DFT results

According to PET-MAD-S 1.6 (machine-learned potential), C10 Si8 Sn1 Ta1 in R3m has an energy of formation of -0.10 eV per atom.
According to HSE06@PBE, Hf1 S6 Sn2 in P-3m1 has a theoretical smallest direct gap of 2.484 eV.
According to PBE0@PBE, SbSBr in Pnma (+2.4% biaxial strain in the (100) plane) has a theoretical smallest direct gap of 3.125 eV. In the lab, unstrained SbSBr (SbSI type, Pnma) shows a band gap of 2.22 eV.
According to PET-MAD-S 1.6 (machine-learned potential), Co1 Ni1 Si4 in P4/mmm (ε_biax = +2% in the (001) plane) has a lowest optical phonon at the zone centre (negative if imaginary) of 185.8 cm⁻¹.